When Ca7LuPd8 [Pm-3m] is calculated with r2SCAN meta-GGA, the formation energy per atom is -0.7 eV atom⁻¹.